{"formula": "(102)-oriented ThCuAsP surface", "sg": "#129", "xc": "r2SCAN", "remark": "on (102), nearest to As and Th", "r2SCAN E_act for NH3_ads dissociation [eV]": 0.59, "transition-state energy ETS for dissociative adsorption of NH3 (r²SCAN) [eV]": -0.46, "NH3 dissociated-state energy with the fragments next to each other (r2SCAN meta-GGA) [eV]": -1.56}